Calculated properties

Formula  Symmetry  Case  Functional  Remark  Result
an extra In atom in amorphous Ga2O3  -  charge +3, mean over cells  r²SCAN  a learned potential made the glass  Bader charge of In (at the transition state of migration) 1.90 e; net spin moment (at the transition state of migration) 0.0 μB; distance from In to its nearest atom (at the transition state of migration) 1.97 Å; strain energy of the glass (at the transition state of migration) 6.42 eV
Ta2N  P-31m  In migration by the vacancy mechanism, on Ta's site, paired with a vacancy of Ta  r²SCAN  -  Bader charge of In (at the transition state) 0.43 e; magnetic moment of In (at the transition state) 0 μB; relaxation volume (at the transition state) 3.4 Å³; shortest In-N distance (at the transition state) 2.30 Å; shortest In-Ta distance (at the transition state) 2.88 Å
TiAlN₂  #141  vacancy-assisted indium migration, ordered alloy, substitutional on the N site, paired with a N vacancy  r²SCAN  -  Bader charge of In (at the transition state) -1.18 e; magnetic moment of In (at the transition state) 0 μB; relaxation volume (at the transition state) 28.1 Å³; shortest In-N distance (at the transition state) 2.16 Å; shortest In-Al distance (at the transition state) 2.33 Å; shortest In-Ti distance (at the transition state) 2.38 Å
CdSe  #186  In replacing Cd at the I_2 fault, (0001) plane,, net charge +1 e  r2SCAN (VASP)  -  Bader charge of In (on the site nearest the fault plane) 1.1 e; shortest In-Se distance (on the site nearest the fault plane) 2.620 Å; displacement of In off its site (on the site nearest the fault plane) 0.00 Å; Bader charge of In (far from the fault) 1.1 e; shortest In-Se distance (far from the fault) 2.619 Å; displacement of In off its site (far from the fault) 0.00 Å
zinc-blende InP  F-43m  Be on In's site next to Mg on In's site, charge 0  r²SCAN  -  Bader charge of In (mean over 2 atoms 5.4 Å from the defect's centre) 0.82 e; Bader charge of In (one atom 6.2 Å from the defect's centre) 0.82 e; Bader charge of In (one atom 6.6 Å from the defect's centre) 0.78 e
OH-terminated amorphous InGaZnO₄ (6.9 OH nm⁻²)  -  surface In atom (bonded to 4 O; 4.3 Å below the adsorbate-free surface's top heavy atom) beside the adsorbed product of the step O-H* + O-AlMe(OiPr)* → (O)2Al(OiPr)* + CH4 (earlier: AlMe2(OiPr) monomer binds at O-H and loses Me as CH4), 0.86 nm⁻² coverage  r2SCAN on r2SCAN+rVV10 geometries  one small patch, and a learned potential made the glass; the surface is metastable, as it has a lower form; the product may have lower forms  Bader charge of In (ground state) 1.86 e; Bader charge of In (with the core hole, counting its charge) 2.28 e
Nb₂N  #162  indium diffusing interstitially  r²SCAN  -  Bader charge of In (at the transition state) -0.38 e; magnetic moment of In (at the transition state) 0 μB; relaxation volume (at the transition state) 21.4 Å³; shortest In-Nb distance (at the transition state) 2.39 Å; shortest In-N distance (at the transition state) 2.76 Å
In-for-W substitution in amorphous Ru₄₆W₂₈N₂₆  -  mean of the per-site values  r²SCAN  a learned potential made the glass  Bader charge of In 0.89 e; Bader volume of In 14.5 Å³; magnetic moment of In 0 μB; distance from In to its nearest atom 2.24 Å